Crystal, System, Functional, Remark, Isotropic ¹¹⁵In hyperfine coupling a [MHz], Axial ¹¹⁵In hyperfine coupling b (A∥ = a + 2b) [MHz]
c-diindium trioxide, "Mg–Ti complex (Mg_In–Ti_In), charge +1, spin 1/2, on the In site with 6 O at a mean 2.18 Å and the In site with 6 O at a mean 2.19 Å, about C1 symmetry, nucleus: In with 6 O at 2.15 to 2.32 Å, 3.65 Å from the atom with the most spin", DD-PBE0 on HSE06 geometries, "a lower, rearranged state exists; the isotropic part lacks core polarization", -20.7, -0.79